crystal  space group  system  theory  remark  work function [eV]
(100) Si2 Ti2 V1 surface  P4/mbm  film 12.9 angstroms in thickness  LDA  doubtful  4.29
(100) Ge3 Si1 Ti1 W1 surface  C2  film 8.4 angstroms in thickness  MGGAC  -  4.71
Mo1 V4  -  film with its surfaces parallel to the (0001) planes, thickness ≈ 9 Å, indexed as {111} in the underlying cubic cell, Ta substituted for the outermost V  HSE06  -  3.24
(10-10) Co2 Ir1 Ti3 surface  P-3m1  film 7.3 angstroms in thickness  PBEsol  -  4.06
Ta3WSe8  -  neutral Se vacancy (site 3 of 4) in a sheet, 36-atom cell  PBEsol  doubtful: a label or description may not fit the structure that was computed  5.41
(110) Bi1 Hf1 Zr1 surface  I4mm  film 10.6 angstroms in thickness  HSEsol+SOC  -  3.85
(101) Ga4 Sc1 Ti2 surface  I4/mmm  film 4.2 angstroms in thickness  BEEF-vdW  -  4.44
(100) Pd1 Pt1 Zr6 surface  I4/mmm  film 4.7 angstroms in thickness  r2SCAN  -  3.82
UMoC2  Pnma  (100) surface, 11.2 Å film  PBEsol  -  3.80
(311) L12 TiIr₃ surface  -  film 6.9 angstroms in thickness  LDA  -  4.88
(001) Fe3 Ni8 surface  C2/m  film 8.6 angstroms in thickness  r2SCAN  -  4.28
(110) Al1 Co1 Hf1 Ir1 surface  F-43m  film 8.7 angstroms in thickness  optB86b-vdW  -  4.42
(110) Ga1 Pt2 Sb1 Ti2 surface  I-42d  film 6.4 angstroms in thickness  HSE06  -  4.22
(0001) Ca2 Ir1 Zn6 surface  P-3m1  film 6.0 angstroms in thickness  PBEsol  -  4.21
(110) Ag1 Ca2 surface  Pnma  film 5.3 angstroms in thickness  PBEsol  -  2.86
(100) Co3 Fe1 Sc4 surface  I4/mmm  film 10.8 angstroms in thickness  r2SCAN+rVV10  -  4.05
(110) Mg1 Rh1 Ru1 Si1 surface  F-43m  film 6.3 angstroms in thickness  HSE06  -  4.21
Mo1 S4 Ta1  Pmma  two-dimensional crystal, 3L  vdW-DF-cx  -  6.10
Ru3 Sc4 Si1  -  film with its surfaces parallel to the (110) planes, thickness ≈ 9 Å, indices referred to the ordered cell, Ir substituted for the outermost Ru  LDA  -  4.43
(10-10) Ag3 In1 surface  P6₃/mmc  film 10.2 angstroms in thickness  HSE06  -  4.23
Nb4VGa3  I4/mcm  (101) surface, 11.1 Å film  PBEsol  -  4.08
(10-10) Mn1 Pd1 S2 surface  R-3m  film 5.4 angstroms in thickness  vdW-DF-C09  -  5.49
Ge1 Ru2 Ti1  -  film with its surfaces parallel to the (110) planes, ≈8 Å thick, Ge → Pb substitution at the outermost Ge sites  HSE06  -  4.12
(110) Ta1 Zn4 Zr5 surface  P4/mmm  film 9.4 angstroms in thickness  HISS  -  4.14
(100) Mo1 Pd7 surface  I4/mmm  film 7.8 angstroms in thickness  r2SCAN  -  4.88
(100) Ir1 V9 surface  C2/m  film 12.0 angstroms in thickness  HLE17  -  4.01
(110) Al1 Pd1 Zr2 surface  P4/mmm  film 4.2 angstroms in thickness  r2SCAN+D3(BJ)  -  3.75
(11-20) N4 Nb2 W1 Zr1 surface  P3m1  film 4.5 angstroms in thickness  HSE06  -  3.86
(100) Hf1 Nb2 Si2 surface  P4/mbm  film 10.2 angstroms in thickness  PBEsol  -  4.21
(101) Au4 In1 Sc5 surface  P4/mmm  film 6.6 angstroms in thickness  LDA  -  3.84
(11-20) N1 O2 Ti6 surface  P-31m  film 5.1 angstroms in thickness  HSE06  -  3.37
(100) Lu1 Sn2 Zn1 surface  P4/nmm  film 4.3 angstroms in thickness  vdW-DF2  -  4.35